Computed values

1. silanol-terminated SiO2 (α-cristobalite, (101) face) with 4.9 single ≡Si–OH sites per nm², O atom (in Cl3H2HfO3Sn; bonded to H, Sn and Hf) of the adsorbed product of the step Sn-O-H* + HfCl4 → Sn-O-HfCl3* + HCl (earlier: SnCl4 binds at O-H and loses Cl as HCl, then H2O replaces the grafted group's Cl with OH, releasing HCl (three times)), coverage 0.61 per nm²: PBEsol ΔSCF on r²SCAN+rVV10 geometries (remark: its lab check passed, but had no case like this; the product may have lower forms) core-level O 1s binding energy (from the vacuum level of the adsorbate-free surface, calibrated to one measured line) 538.51 eV, core-level O 1s binding-energy shift (relative to the substrate's own line) 0.56 eV
2. chlorinated monoclinic HfO2(-111), with 2.3 terminal Cl and 6.9 bridging Cl per nm², surface O atom (bonded to 3 Hf; 2.8 Å below the surface's top heavy atom; one of 9 alike): HSE06 ΔSCF on r²SCAN+rVV10 geometries (remark: its lab check passed, but had no case like this) core-level O 1s binding energy (from the vacuum level, calibrated to one measured line) 536.72 eV, core-level O 1s binding-energy shift (relative to the substrate's own line) -0.33 eV